DFT results

Within ωB97M-V//ωB97X-D3(BJ), gaseous ScCl2(NHtBu) (name: (tert-butylamido)dichloroscandium) is found to have a contribution of scandium 3d atomic orbitals to the molecular orbital holding the excess electron in the relaxed anion of 57 %, a contribution of scandium 4s atomic orbitals to the molecular orbital holding the excess electron in the relaxed anion of 28 %, a residual weight of the relaxed anion's extra-electron orbital after projecting out the occupied free-atom shells of 15 % and a √⟨r²⟩ of the excess-electron orbital at the anion's equilibrium structure of 1.7 Å.